Simulation summary

* monoclinic hafnium oxide, tin-for-hafnium substitution, total spin moment of 1 μB in the -1 charge state and 0 μB in the -2 charge state: HISS (remark: one charge is never the lowest (negative U); the host also self-traps holes; such values missed their lab check) PL FWHM (0 K, hole capture, initial charge -2) 0.60 eV